HSE06 on r²SCAN geometries gives an In atom (bonded to 6 O at 2.10 to 2.49 Å) in amorphous-phase In₂O₃ (defect-free, quenched sample 5) (remark: such values missed their lab check, which had only other elements; a learned potential made the glass) a quadrupole coupling C_Q of ¹¹⁵In of -190 MHz.